gaseous FeI2(CO)2, name: dicarbonyldiiodoiron by CCSD(T)//ωB97X-D3(BJ) (remark: not checked against measurements; probably a little low, as the bonds to iodine come out too short) → vertical detachment energy of the anion 3.18 eV